AuCsS (Cmcm), (010) facet, 8.4 Å film / DFT-PBEsol / ionization potential: 3.71 eV
FeCo3N (R-3m) / MACE-MPA-0 (machine-learned potential) / volume: 10.3 Å³/atom
Rh3Y2Ge (R-3m), gallium substituting for germanium (GaGe), 1 in 4 / MACE-MPA-0 (machine-learned potential) / substitution energy: 0.19 eV
RhCoPt2 (R-3m), (11-20) surface, 8.1 Å film / DFT-r2SCAN / density of states within about 0.2 eV of the Fermi level: 1.068 states/eV per atom / spin polarisation near the Fermi level: -44.29 % / largest spin moment on one atom: 2.272 μB
VNb2HfC4 (I4/mmm) / DFT-r2SCAN / density of states within about 0.2 eV of the Fermi level: 0.376 states/eV per atom
Ag6Pt7 (R-3m), (10-11) facet, 13.5 Å film / DFT-PBEsol / calculated band gap: 0.00 eV
Al2NiRu2Ti (P4mm), molybdenum substituting for titanium (MoTi), 1 in 4 / r2SCAN+SOC / substitution energy: 1.97 eV
Sb3O4Cl (P2/c), neutral Cl vacancy, 32-atom cell / TASK / calculated widest gap near the Fermi level: 2.143 eV / calculated gap between filled and empty levels: 1.255 eV
SnNi8As2 (P-1), (001) facet, 12.0 Å film / DFT-r2SCAN / surface energy: 1.60 J/m2
ordered In0.25Ga0.375Al0.375As (R3m), carbon substituting for arsenic (CAs) (site 5 of 8), 4.17% C / DFT-r2SCAN / lattice constant a: 4.052 Å / lattice constant c: 79.59 Å / mean distance from the doped site to its 4 nearest neighbours: 2.187 Å / change in volume per atom: -2.471 %
AuTa5 (Cmmm), (100) facet, 5.1 Å film / HISS (remark: doubtful: it includes the strain energy of another functional's geometry) / surface energy: 2.92 J/m2
Ti2HfCr3N6 (P3m1), neutral nitrogen vacancy defect (VN) (site 5 of 6), 48-atom cell, from the pure elements / DFT-PBEsol / formation energy: 2.87 eV
AlNi4Ca2Si3 (P-4m2), neutral silicon-on-nickel antisite defect (SiNi) (site 1 of 3), 30-atom cell / MVS / density of states within about 0.4 eV of the Fermi level: 0.538 states/eV per atom
RhPdCuAl (F-43m), neutral Cu-on-Al antisite, 32-atom cell, from the pure elements / DFT-HSE06 (remark: doubtful: it includes the strain energy of another functional's geometry) / formation energy: 3.08 eV
Ag3KTe2 (C2/m), (110) facet, 8.6 Å film / TM (remark: doubtful: it includes the strain energy of another functional's geometry) / surface energy: 0.37 J/m2
GaPd7As2Te2 (I4/mmm), selenium substituting for tellurium (SeTe), 1 in 4 / r2SCAN+SOC / density of states within about 0.4 eV of the Fermi level: 0.323 states/eV per atom
NiTiSc (Pnma), zirconium substituting for scandium (ZrSc), 1 in 8 / DFT-PBEsol / substitution energy: 0.14 eV
Pt2BaSb2 (C2/m), (110) facet, 14.3 Å film / DFT (LDA) (remark: doubtful: it includes the strain energy of another functional's geometry) / surface energy: 0.92 J/m2
MoTiN (I41md), (110) facet, 7.4 Å film / DFT-r2SCAN / work function: 3.45 eV
Ga4CoIrSc2 (Amm2), (010) facet, 10.2 Å film / BLYP / density of states within about 0.2 eV of the Fermi level: 0.786 states/eV per atom
Ir8Ti (I4/mmm) / DFT-PBEsol / elastic constant C33: 553.6 GPa / elastic constant C44: 257.4 GPa / Poisson's ratio (Hill average): 0.255 / longitudinal speed of sound in a polycrystal: 5.548 km/s / transverse speed of sound in a polycrystal: 3.180 km/s / elastic Debye temperature: 435.3 K
Pb7S4Se3 (C2/m), chlorine substituting for selenium (ClSe) (site 2 of 2), 1 in 9 / DFT-r2SCAN / calculated widest gap near the Fermi level: 0.656 eV / calculated gap between filled and empty levels: 0.000 eV
Ni4InAuZn2 (Cmmm) / PET-OMat-S (machine-learned potential) / volume: 13.5 Å³/atom
NiZr4Ge (I422), (100) facet, 13.0 Å film / DFT-PBEsol / density of states within about 0.2 eV of the Fermi level: 1.221 states/eV per atom
cubic perovskite TiSrO3, zirconium substituting for strontium (ZrSr), 12.5% Zr / revTPSS (remark: doubtful: the moment doesn't fit the electron count, so bands are partly filled on this k-mesh) / net spin moment of the cell: 0.667 μB / largest spin moment on one atom: 0.346 μB
MgIrGe (P-62m), Al substituting for Ge (next to 3 Ir and 6 Mg), 1 in 9 / MS-PBEl / density of states within about 0.4 eV of the Fermi level: 0.331 states/eV per atom
In2Si2O7 (Fd-3m), As substituting for O (4-fold site), 1 in 28 / DFT (LDA) / net spin moment of the cell: 1 μB / largest spin moment on one atom: 0.184 μB
MoRh4Pt4 (I4/mmm), (100) surface, 4.1 Å film / r2SCAN+SOC / work function: 5.25 eV
Ca3PtZn8 (R-3m), In substituting for Zn (6-fold site), 1 in 32 / BEEF-vdW / density of states within about 0.4 eV of the Fermi level: 0.424 states/eV per atom
CoPtAl2 (P21) / DFT (LDA) (remark: doubtful: it includes the strain energy of another functional's geometry) / energy of mixing from PtAl and CoAl in the P213 structure: 36.67 meV/atom
Eu3Bi2S4F4 (I4/mmm) / HSE06+D3(BJ) (remark: doubtful: it includes the strain energy of another functional's geometry) / formation energy: -2.47 eV/atom
Ga2V3TaC2 (P3m1) / SevenNet-0 (machine-learned potential) / volume: 12.7 Å³/atom